First-principles data

[PBEsol] tetragonal CoNiTe2O2 [P4mm] (remark: doubtful: the cell and its end members may not have kept one structure): ΔH_mix relative to NiTeO (P4/nmm) and CoTeO (P4/nmm) = -39.20 meV atom⁻¹